compound; symmetry; theory; result
triclinic PdAu7In4 intermetallic; P-1, no. 2; DFT-r2SCAN; "shortest Pd–In bond length 2.74 Å; shortest Au–In bond length 2.76 Å; shortest Pd–Au bond length 2.79 Å; minimum Au–Au interatomic distance 2.81 Å"
TiPdSb; Pnma; DFT-r2SCAN; "shortest Pd–Sb bond length 2.62 Å; shortest Ti–Sb bond length 2.80 Å"
orthorhombic Ca2Au4Al3 intermetallic; Cmce, no. 64; DFT-r2SCAN; "shortest Au–Al bond length 2.59 Å; shortest Ca–Au bond length 3.10 Å"
ThCr2Si2-type NdIr2Si2; -; DFT-r2SCAN; "shortest Ir–Si bond length 2.41 Å; shortest Nd–Si bond length 3.17 Å"
LaFe5; P6/mmm; DFT-r2SCAN; "minimum Fe–Fe interatomic distance 2.49 Å; shortest La–Fe bond length 3.06 Å"
orthorhombic VFe14Ir intermetallic; Cmmm, no. 65; DFT-r2SCAN; "minimum Fe–Fe interatomic distance 2.44 Å; shortest Fe–Ir bond length 2.51 Å; shortest V–Fe bond length 2.51 Å"
orthorhombic K2CuBr2Cl; Cmcm, no. 63; r²SCAN+rVV10; "shortest Cu–Br bond length 2.38 Å; shortest Cu–Cl bond length 2.42 Å; shortest K–Cl bond length 3.09 Å"
orthorhombic V2O2(AsO4); P212121, no. 19; r²SCAN+U; "shortest V–O bond length 1.65 Å; shortest As–O bond length 1.67 Å"
monoclinic rubidium copper plutonium telluride (Rb2Cu2PuTe4); C2/m, no. 12; r²SCAN+rVV10; "shortest Cu–Te bond length 2.64 Å; shortest Pu–Te bond length 3.06 Å; shortest Rb–Te bond length 3.61 Å"
tetragonal CoRh2Zn intermetallic; P4/mmm, no. 123; DFT-r2SCAN; "shortest Co–Rh bond length 2.56 Å; shortest Rh–Zn bond length 2.60 Å"
NaCr2AmO8; I-4m2; DFT-r2SCAN; "shortest Cr–O bond length 1.64 Å; shortest Am–O bond length 2.38 Å; shortest Na–O bond length 2.40 Å"
KTlMn2Br6; C2/c; r²SCAN+U+rVV10; "shortest Mn–Br bond length 2.47 Å; shortest Tl–Br bond length 3.21 Å; shortest K–Br bond length 3.28 Å"
trigonal chromium hafnium tin oxide (CrHfSnO6); P-31c, no. 163; r²SCAN+U; "shortest Cr–O bond length 1.92 Å; shortest Hf–O bond length 2.07 Å; shortest Sn–O bond length 2.09 Å"
PuTiO3Cl; C2/m; DFT-r2SCAN; "shortest Ti–O bond length 1.85 Å; shortest Pu–O bond length 2.23 Å; shortest Pu–Cl bond length 3.00 Å"
monoclinic thallium lanthanum bismuth selenide (Tl3La2BiSe6); C2/m, no. 12; r²SCAN+rVV10; "shortest Bi–Se bond length 2.96 Å; shortest La–Se bond length 3.01 Å; shortest Tl–Se bond length 3.30 Å"
monoclinic EuPt2(SO4)4; C2/m, no. 12; DFT-r2SCAN; "shortest S–O bond length 1.45 Å; shortest Pt–O bond length 1.97 Å; shortest Eu–O bond length 2.46 Å"